[GGA-PBEsol] monoclinic CoFePSSb2 (Pm), periodic 2/2 multilayer: mean interatomic distance between cobalt and its 6 nearest neighbouring atoms = 2.371 Å, mean interatomic distance between iron and its 6 nearest neighbouring atoms = 2.386 Å